First-principles data

compound	space group	theory	mean density of states in a window of roughly ±0.2 eV centred on EF [states/eV per atom]	avg. Fermi velocity vF [10⁵ m/s]
Ru	Fm-3m	AM05	1.105	6.637